Calculated properties

| crystal | symmetry | method | remark | result |
|---|---|---|---|---|
| TiZrAs2 | P4/mmm, no. 123 | r2SCAN | - | largest atomic moment 0.85 μB; magnetisation 0.00 T; size of the spin polarisation at Fermi level 0.00 %; lead of parallel spins over the best other order -60 meV per magnetic atom |
| EuBaN2 | C2/m, no. 12 | r²SCAN+rVV10 | - | largest atomic moment 6.32 μB; magnetisation 0.86 T; size of the spin polarisation at Fermi level 81 %; lead of parallel spins over the best other order 5 meV per magnetic atom |
| V5CuO12 | C2/m, no. 12 | r2SCAN | - | largest atomic moment 0.94 μB; magnetisation 0.13 T |
| MnU | Fd-3m, no. 227 | r2SCAN | - | largest atomic moment 3.15 μB; magnetisation 0.34 T; size of the spin polarisation at Fermi level 82 % |
| Sc2MnNi3 | P63/mmc | r2SCAN | - | largest atomic moment 3.32 μB; magnetisation 0.48 T; size of the spin polarisation at Fermi level 20 %; lead of parallel spins over the best other order 88 meV per magnetic atom |
| Rb2MnTe2 | Ibam | r2SCAN | - | largest atomic moment 4.33 μB; magnetisation 0.00 T; lead of parallel spins over the best other order -103 meV per magnetic atom |
| Al3Mo | Immm, no. 71 | r2SCAN | - | largest atomic moment 0.52 μB; magnetisation 0.00 T; size of the spin polarisation at Fermi level 0.00 %; lead of parallel spins over the best other order -13.4 meV per magnetic atom |
| V8In7CoO28 | P1, no. 1 | r²SCAN+U | the magnetic order is undecided | largest atomic moment 2.55 μB; magnetisation 0.00 T; lead of parallel spins over the best other order -7 meV per magnetic atom |